formula & symmetry & functional & remark & net moment [μB per atom] \\
\hline
HfMn$_{2}$ & P6$_{3}$/mmc, hexagonal & r²SCAN & doubtful & 0.68 \\